Task: estimate the r2SCAN meta-GGA result for monoclinic Pd2CuAg2 (space group C2/c, monoclinic).
Answer: average interband ε₂ between 800 and 2500 nm 23

Task: estimate the r2SCAN meta-GGA result for ZrTi2V (space group P4/mmm).
Answer: average interband ε₂ between 800 and 2500 nm 37